Simulation summary

| Crystal | Case | Functional | Nearest Si neighbor distance of the N solute [angstrom] | Nearest Mo neighbor distance of the N solute [angstrom] | net atomic charge of the N solute (Bader) [e] | N solute Voronoi volume [Å^3] |
|---|---|---|---|---|---|---|
| N interstitial at the (103)[010] symmetric tilt GB in C11b MoSi2 | most stable site, one solute atom per 0.99 nm² | DFT-r2SCAN | 1.69 | 2.19 | -2.31 | 9.0 |